ZrCo2Ni4, (101) film, about 11 Å thick (on the ordered crystal's own axes) by r2SCAN -> work function 4.8 eV
HfAuZn₄ [No. 191], (112̄0) face, 6.4 Å film by r2SCAN -> work function 4.5 eV
α-lead dioxide [No. 60], Ga_Pb, 1 in 8 by HSE06 (remark: doubtful: it includes the strain energy of another functional's geometry) -> substitution energy -0.7 eV
quartz-type germanium dioxide, Fe_Ge, 1 in 9 by vdW-DF-cx -> net spin moment of the cell 4 μB, largest spin moment on one atom 3.029 μB
Hf₄VS₈Se₂ [No. 8], sheet, 2 layers by rVV10 (remark: doubtful: the reference from which the result counts may be unsound) -> work function 6.0 eV
Na₂LiPSe₄ [No. 82], (1 0 0) face, 3.6 Å film by AM05 -> electron affinity 2.9 eV
GeSiC [No. 109] by PBEsol -> formation energy 0.4 eV/atom
La₂Rh₃PdGa₄ [No. 21], Ge_Ga (site 1 of 3), 1 in 12 by SevenNet-0 (machine-learned potential) -> substitution energy -0.1 eV
B2 nickel monoaluminide [No. 221] by optB88-vdW -> density of states within about 0.4 eV of the Fermi level 0.433 states/eV per atom
NbMoS₄, sheet, under +4% of biaxial strain in its plane by rev-vdW-DF2 -> work function 6.3 eV
ordered WS₁.₅Te₀.₅ [No. 10], sheet, 1 layer by TASK (remark: doubtful) -> hole mass (harmonic mean over directions) 2.358 m_e
Cd2SeS [Cmmm] by r2SCAN -> volume 29 Å³/atom
Ga₈As₅SeSb₂ [No. 5], far pair by HSE06 (remark: doubtful: it includes the strain energy of another functional's geometry) -> interaction energy of the pair (negative for attraction) -0.050 eV
Ti₆CuRhPt₄ [No. 139] by r2SCAN -> formation energy -0.8 eV/atom
PtNi₃Cu₂Al₄ [No. 156] by PBEsol -> volume 14 Å³/atom
Ta₅VPt₂ [No. 115] by AM05 (remark: doubtful: it includes the strain energy of another functional's geometry) -> formation energy -0.4 eV/atom
Zr₂MoB₆ [No. 191], (101̄0) face, 4.6 Å film by PBEsol+DMFT -> largest lasting moment of a d shell in the paramagnet 0.119 μB, largest instantaneous moment of a d shell 1.720 μB, mass enhancement of the quasiparticles 1.037
TiNb₃Co₄Cu₂ [No. 38] by PET-OMat-S (machine-learned potential) -> bulk modulus 175 GPa
ordered Mg₀.₈Zn₀.₂In [No. 123], (1 1 0) face, 8.9 Å film by r2SCAN+SOC -> work function 4.0 eV
MgPb₂Sn₂S₅ [No. 160] by MACE-MPA-0 (machine-learned potential) -> elastic constant C44 36.06 GPa, Poisson's ratio (Hill average) 0.316, longitudinal speed of sound in a polycrystal 3.873 km/s, transverse speed of sound in a polycrystal 2.007 km/s, elastic Debye temperature 230.3 K
Cr3Ge [Pm-3n], Pb substituting for Ge, 1 in 8 by r2SCAN -> density of states within about 0.4 eV of the Fermi level 0.754 states/eV per atom
Rh₂PtIn [No. 139], neutral V_In, 32-atom cell by PBEsol -> density of states within about 0.4 eV of the Fermi level 1.132 states/eV per atom
zircon-type ScVO4 [I41/amd] by HSE06 -> lattice constant a 6.775 Å, lattice constant c 6.098 Å, density 3.794 g/cm³, mean distance to the nearest neighbour 1.764 Å, shortest distance between two atoms 1.690 Å; vs experimental value: a = 6.777, c = 6.134 Å (X-ray powder diffraction), density 3600 kg/m³
Fe₅Co₃Pt₂ [No. 123] by SevenNet-l3i5 (machine-learned potential) -> elastic constant C44 90.68 GPa, Poisson's ratio (Hill average) 0.336, longitudinal speed of sound in a polycrystal 3.761 km/s, transverse speed of sound in a polycrystal 1.868 km/s, elastic Debye temperature 271.0 K
RbK3Na2Li2Te4 [Fmm2] by HSE06 (remark: doubtful) -> hole mass (harmonic mean over directions) 0.735 m_e
half-Heusler ZrRuSb, Ge_Sb, 1 in 8 by r2SCAN+SOC -> density of states within about 0.4 eV of the Fermi level 1.086 states/eV per atom
Ru₂CuAl₃ [No. 129], neutral Cᵢ, 24-atom cell, from the pure elements by r2SCAN -> formation energy 3.3 eV
Ni₄ZnAl [No. 12], (1 0 0) face, 3.8 Å film by PBEsol -> surface energy 2.5 J/m2
Sr₅Sb₄O₁₅ [No. 164] by PBEsol -> formation energy -2.2 eV/atom
zinc-blende InSb [F-43m], Pd substituting for In, 1 in 16 by r2SCAN (remark: doubtful) -> substitution energy 1.0 eV
TiRuAl₅ [No. 123], Hf_Ti, 1 in 4 by r2SCAN -> lattice constant a 4.129 Å, lattice constant c 6.653 Å, mean distance from the doped site to its 12 nearest neighbours 2.892 Å, change in volume per atom 1.155 %
Nb₄Ir₃Rh [No. 47], neutral V_Ir (next to 2 Ir, 8 Nb and 2 Rh), 32-atom cell by r2SCAN -> density of states within about 0.4 eV of the Fermi level 0.806 states/eV per atom